First-principles data

alpha-GaN, point defect Niᵢ, charge +2, spin 1, about C3v symmetry, nucleus: Ga with 4 N at 1.84 to 2.06 Å and 1 Ni at 2.29 Å, 2.29 Å from the atom with the most spin, mean of 3 alike by PBEsol on HSE06 geometries (remark: the isotropic part lacks core polarization) -> isotropic ⁶⁹Ga hyperfine coupling a -18.7 MHz, axial ⁶⁹Ga hyperfine coupling b (A∥ = a + 2b) 0.44 MHz
monoclinic ZnGaInO₄ [P2/m], (Ga_Zn + N_O) complex, Ga and Zn ordered in rows, charge +1, spin 1/2, on the O site with 2 Ga and 2 Zn at a mean 2.03 Å, about Cs symmetry, nucleus: Ga with 4 O at 1.87 to 2.17 Å and 1 N at 1.96 Å, 1.96 Å from the atom with the most spin, mean of 2 alike by DFT-HSE06 (remark: the isotropic part lacks core polarization) -> isotropic ⁶⁹Ga hyperfine coupling a -106 MHz, axial ⁶⁹Ga hyperfine coupling b (A∥ = a + 2b) -1.49 MHz